Computed values

r²SCAN run on wurtzite GaN with Zn on 12.5% of the cation sites and Mo on 4.17% of the cation sites, stress-free, one quasi-random Ga40Zn6Mo2N48 cell, single domain (remark: not checked against measurements) finished: C11 = 326 GPa, C12 = 128 GPa, C13 = 95 GPa, C33 = 342 GPa, C44 = 85 GPa
CCSD(T)//ωB97X-D3(BJ) run on gaseous AlH, name: aluminium monohydride finished: IP_vert = 8.30 eV, IP_ad = 8.29 eV
transition-state theory on ωB97M-V//r2SCAN+rVV10 run on amorphous SiO2 surface with an OH density of 4.1 nm⁻², tricarbonyl(trimethylenemethane)ruthenium adsorbed on a full inhibitor layer of butyltrihydroxysilane (bound by Si(nBu)(OH)3 + H* → SiC4H11O2* + H2O; 2.8 per nm²), in-plane cell area 1.45 nm², pressure of the gas 10 Pa (remark: not checked against measurements; one patch of a glass that a learned potential made; the slab has a lower form; with estimated vibrations) finished: log10 θ_mol,eq (fractional, non-reactive) at 250 °C = -7.1
HSE06-D3(BJ)//r2SCAN+rVV10 run on bare anatase TiO2(101), reaction Hf(NMe2)4 → Hf(NMe2)3* + NMe2* (dissociative adsorption), 1.16 nm² cell (remark: r2SCAN+rVV10 missed its lab check on barriers; a higher saddle may lie on the way; a lower path may exist; crowded by its periodic images) finished: activation energy from the adsorbed state = 0.79 eV, E_TS relative to separated reactants = -3.04 eV, reverse activation energy = 0.06 eV, overall reaction barrier, maximum energy rise from any state to a subsequent state = 0.79 eV
r2SCAN ΔSCF on r2SCAN+rVV10 geometries run on 0.5 ML O(3-fold hollow)/Mo(110)-(2×1), Cl atom (in Cl4Mo; bonded to Mo, and to 3 Mo of the surface) of reacted MoCl5 (split into Cl4Mo (on Mo and O) and Cl (on Mo)), areal coverage of 0.89 per square nanometer (remark: its lab check passed, but had no case like this; other products may be lower) finished: Fermi-referenced Cl 2p3/2 XPS binding energy calibrated to a single measured peak = 199.04 eV
PBEsol ΔSCF on r2SCAN+rVV10 geometries run on bare TiSi2 (001) substrate (C54 phase), Cl atom (bonded to Mo, and to Ti of the surface; one of 2 alike) of intact adsorbed MoO2Cl2, areal coverage of 0.64 per square nanometer (remark: its lab check passed, but had no case like this; the thin slab distorts; the surface is metastable, as it has a lower form; partly dissociated, with a bond stretched by over 18%; at best metastable, as a reacted form is lower) finished: Fermi-referenced Cl 2p3/2 XPS binding energy calibrated to a single measured peak = 198.69 eV
ωB97M-V//ωB97X-D3(BJ) run on gaseous W(OMe), name: methoxotungsten (remark: a ground state's spin is unsure) finished: W 6s character of the orbital vacated on vertical ionization = 85 %, W 5d character of the orbital vacated on vertical ionization = 11 %, root-mean-square orbital radius r_rms of the electron removed by vertical ionization = 1.9 Å
r2SCAN-D4/SMD//B3LYP-D4 with no outer waters run on the aqueous conversion of [WO2(C2H5O2)(OH)(H2O)] (distorted octahedral, singlet, ligand bound by 1 alcohol O and 1 alcohol OH, protonated at coordinated alcohol O) to [WO2(C2H5O2)(OH)] (trigonal bipyramidal, singlet, ligand bound by 1 alcohol O and 1 alcohol OH, protonated at coordinated alcohol O), balanced by liquid water; ligand, in any protonation state: ethylene glycol (remark: not checked against measurements) finished: ΔG° at 25 °C = 11.1 kJ/mol